HISS gives a (100) slab of Ga₃NAsSb [Imm2, orthorhombic] (3.7 Å slab) (remark: doubtful: it includes the strain energy of another functional's geometry) a surface energy σ of 0.4 J/m^2.

GGA-PBEsol predicts that Cs₂TlAs (cesium thallium arsenide) [Amm2, orthorhombic] has a Hill shear modulus of 4.54 GPa, a Young's modulus (Voigt–Reuss–Hill average) of 12.30 GPa, a Poisson's ratio (Hill) of 0.355, a speed of sound (longitudinal, polycrystalline) of 1.944 km/s and a transverse elastic wave velocity in the polycrystal of 0.922 km/s.

r2SCAN meta-GGA gives Ba₂SrSi₃O₉ [R3̄m, rhombohedral] a me* of 0.43 m_0.

HSE06+D3 gives Hf₄S₅SeTe₂ [Pm, monoclinic] a calculated Eg (direct) of 0.687 eV.

HSE06 hybrid DFT predicts that a neutral Mg-on-Nb antisite (site 1 of 2) in MgZrNb₂O₈ (magnesium zirconium niobium oxide) [C2, monoclinic] (24-atom host supercell) has a calculated max. energy gap near EF of 2.236 eV, a calculated ε(lowest unoccupied) − ε(highest occupied) of 0.088 eV, a total magnetization of the cell of 3 μ_B and a maximum spin magnetic moment on a single atom of 0.742 μ_B.

GGA-PBEsol gives a Ru substitutional on Ti in Ti₂InN MAX phase (substituted fraction x = 1/16) a DOS near EF (about ±0.4 eV) of 0.546 states/eV per atom.

r2SCAN meta-GGA gives the (010) surface of Ta5W [Cmmm] (13.9 Å film) a DOS near EF (about ±0.2 eV) of 1.183 states/eV per atom.

r2SCAN meta-GGA predicts that a Ge substitutional on P in LiMnPO₅ [P1̄, triclinic] (substituted fraction x = 1/4) has a total magnetization of the cell of 1 μ_B and a maximum spin magnetic moment on a single atom of 2.457 μ_B.

mTASK predicts that Ta₂FeB₂ (tantalum iron boride) [P4/mbm, tetragonal] has a DOS near EF (about ±0.4 eV) of 0.282 states/eV per atom, a near-EF spin polarization of -1.69 % and a maximum spin magnetic moment on a single atom of 2.580 μ_B.

r2SCAN+D3(BJ)-ATM gives a Ga substitutional on W in monoclinic ZnWO₄ (dopant: Ga, 25%) a total magnetization of the cell of 3 μ_B and a maximum spin magnetic moment on a single atom of 0.835 μ_B.

r2SCAN+SOC gives La₂RhAl₄Ge₂ (lanthanum rhodium aluminum germanide) [I4/mmm, tetragonal] (remark: doubtful: it includes the strain energy of another functional's geometry) a formation energy of -0.8 eV atom⁻¹.

MS-B86bl predicts that an Y substitutional on Sc in Sc₂Pd₈Te (scandium palladium telluride) [P4/mmm, tetragonal] (substituted fraction x = 1/6) has a DOS near EF (about ±0.4 eV) of 0.300 states/eV per atom.

In the lab, Cs2CeCl6 (phase not stated) shows a formation enthalpy of -1974.1 kJ/mol (298 K). r2SCAN meta-GGA gives Cs₂CeCl₆ (cesium cerium chloride) [P3̄m1, trigonal] a formation energy of -2.4 eV atom⁻¹.

BEEF-vdW gives the Ba-Ir-In compound BaIr₂In₅ [Immm, orthorhombic] (remark: doubtful: it includes the strain energy of another functional's geometry) a formation energy of -0.3 eV atom⁻¹.

r2SCAN meta-GGA predicts that a (110) slab of Ba-Cd compound Ba₂Cd [I4/mmm, tetragonal] (14.8 Å slab) has a mean NN distance of 3.550 Å, a geometric slab thickness excluding atomic radii of 12.10 Å and a minimum distance between any two atoms of 3.507 Å.

r2SCAN meta-GGA predicts that a neutral O-site vacancy in Sr₂TiTaO₆ (strontium titanium tantalum oxide) [Fm3̄m, cubic] (supercell size: 30 atoms, reference: pure elements) has an E_f of 6.8 eV.